{"compound": "barium platinum oxide (Ba₅Pt₂O₉)", "space_group": "No. 150", "system": "chlorine substitutional on oxygen, Wyckoff position 6g (0.18, 0.49, 0.03), chemical potential limit giving the lowest defect formation energy", "method": "r²SCAN with HSE06 band edges", "E_f(q = +1, EF = E_VBM) [eV]": 0.49, "E_f(q = 0, EF = E_VBM) [eV]": 2.12}
{"compound": "aluminum titanium oxide (Al₄TiO₈)", "space_group": "No. 12", "system": "aluminum-on-titanium antisite, growth conditions giving the lowest defect formation energy", "method": "r²SCAN with HSE06 band edges", "remark": "further charges may be stable", "E_f(q = 0, EF = E_VBM) [eV]": 1.08}
{"compound": "MgO", "space_group": "Fm-3m", "system": "Hf on Mg's site, in the growth that favours it most", "method": "r²SCAN with HSE06 band edges", "E_f(q = +2, EF = E_VBM) [eV]": -7.38, "E_f(q = +1, EF = E_VBM) [eV]": -1.80, "E_f(q = 0, EF = E_VBM) [eV]": 4.55}
{"compound": "SrSiO₃", "space_group": "No. 221", "system": "europium substitutional on strontium, growth conditions giving the lowest defect formation energy", "method": "r²SCAN with HSE06 band edges", "E_f(q = 0, EF = E_VBM) [eV]": 0.30}
{"compound": "orthorhombic Zr₂WO₄(PO₄)₂", "system": "niobium substitutional on zirconium, growth conditions giving the lowest defect formation energy", "method": "r²SCAN with HSE06 band edges", "remark": "further charges may be stable", "E_f(q = +1, EF = E_VBM) [eV]": -2.81, "E_f(q = 0, EF = E_VBM) [eV]": 1.06}
{"compound": "barium silver oxide (BaAg₂O₂)", "space_group": "No. 141", "system": "native barium interstitial, equilibrated with the crystal's decomposition phases", "method": "r²SCAN with HSE06 band edges", "remark": "further charges may be stable", "E_f(q = +2, EF = E_VBM) [eV]": -0.70, "E_f(q = +1, EF = E_VBM) [eV]": 1.81}
{"compound": "calcium titanium oxide (CaTi₂O₅)", "space_group": "No. 55", "system": "native calcium interstitial, growth conditions giving the lowest defect formation energy", "method": "r²SCAN with HSE06 band edges", "remark": "further charges may be stable", "E_f(q = +1, EF = E_VBM) [eV]": -0.19}
{"compound": "Y(SeO₃)F", "space_group": "No. 11", "system": "oxygen-on-fluorine antisite, growth conditions giving the lowest defect formation energy", "method": "r²SCAN with HSE06 band edges", "E_f(q = +2, EF = E_VBM) [eV]": 1.48, "E_f(q = +1, EF = E_VBM) [eV]": 1.46, "E_f(q = 0, EF = E_VBM) [eV]": 1.98, "E_f(q = -1, EF = E_VBM) [eV]": 3.53}